Calculations on a (11-20)-oriented beta-thorium disilicide surface (12.3 Å thick film) with r²SCAN yield a surface energy per unit area of 0.97 J m-2.
With GGA-PBEsol, we obtain for the (010) surface of InAl2P2Sb [Imm2] (12.4 Å film) a surface energy per unit area of 0.70 J m-2.
With r²SCAN, we obtain for a (110)-oriented Ag5 Mg4 Sn1 surface [P4/mmm, tetragonal] (4.8 Å thick film) a surface energy per unit area of 0.71 J m-2.
With TM, we obtain for a (11-20)-oriented Ga1 In1 Te1 surface [P3m1, trigonal] (4.2 Å thick film) (remark: doubtful: it includes the strain energy of another functional's geometry) a surface energy per unit area of 0.41 J m-2.
Calculations on a (100)-oriented Cs3 I5 Rb2 surface [C2/m, monoclinic] (22.9 Å thick film) with DFT-LDA (remark: doubtful: it includes the strain energy of another functional's geometry) yield a surface energy per unit area of 0.26 J m-2.
Calculations on a (100)-oriented Ca1 Si2 Zn2 surface [I4/mmm, tetragonal] (6.3 Å thick film) with HSE (remark: doubtful: it includes the strain energy of another functional's geometry) yield a surface energy per unit area of 0.95 J m-2.
With GGA-PBEsol, we obtain for a (101)-oriented As1 In2 Sb1 surface [P4/nmm, tetragonal] (8.5 Å thick film) a surface energy per unit area of 0.43 J m-2.
Calculations on the (010) surface of TiHf2NbO8 [Cmmm] (10.2 Å film) with optB88-vdW (remark: doubtful: it includes the strain energy of another functional's geometry) yield a surface energy per unit area of 1.06 J m-2.
Calculations on a (100)-oriented As2 Cu1 Lu1 surface [P4/nmm, tetragonal] (3.8 Å thick film) with HSE (remark: doubtful: it includes the strain energy of another functional's geometry) yield a surface energy per unit area of 0.99 J m-2.
With HSE, we obtain for a (100)-oriented Mo2 Nb6 Ta1 surface [C2/m, monoclinic] (9.7 Å thick film) (remark: doubtful: it includes the strain energy of another functional's geometry) a surface energy per unit area of 2.99 J m-2.
With vdW-DF2, we obtain for the (001) surface of Nb2V2C3 [C2/m] (14.9 Å film) (remark: doubtful: it includes the strain energy of another functional's geometry) a surface energy per unit area of 1.92 J m-2.
With PET-OMat-S (machine-learned potential), we obtain for a (10-10)-oriented hexagonal sodium phosphide surface [P63/mmc, hexagonal] (8.5 Å thick film) a surface energy per unit area of 0.65 J m-2.
With r²SCAN, we obtain for a (010)-oriented Ca2 In1 Pt2 surface [C2/c, monoclinic] (8.5 Å thick film) a surface energy per unit area of 0.96 J m-2.
Calculations on a (110)-oriented Cu2 Pt1 surface [I41/amd, tetragonal] (7.8 Å thick film) with GGA-PBEsol yield a surface energy per unit area of 2.13 J m-2.
With HSE12s, we obtain for a (100)-oriented Ba1 Ga2 Ge2 surface [I4/mmm, tetragonal] (13.4 Å thick film) (remark: doubtful: it includes the strain energy of another functional's geometry) a surface energy per unit area of 0.50 J m-2.
Calculations on a (010)-oriented Ni2 Si2 Ta1 Ti1 surface [Amm2, orthorhombic] (3.9 Å thick film) with r²SCAN yield a surface energy per unit area of 2.27 J m-2.